Crystal & Space group & System & Method & avg. 1NN radial relaxation around the defect (+ outward, − inward) [Å] & Largest displacement of a host atom [Å] \\
\hline
Co$_{7}$Ni$_{5}$ & Pmm2, #25 & neutral cobalt vacancy (V$_\text{Co}$) (site 2 of 5), periodic cell with 36 atoms & r²SCAN & -0.021 & 0.033 \\
Li$_{2}$H$_{4}$O$_{2}$BrI & Pmm2, #25 & neutral hydrogen vacancy (V$_\text{H}$) (site 1 of 2), periodic cell with 40 atoms & HSE06 & 0.670 & 0.726 \\